Calculated properties

Crystal; Symmetry; Method; Bulk elastic modulus [GPa]
InGa6P7; R3m; DFT (PBEsol); 81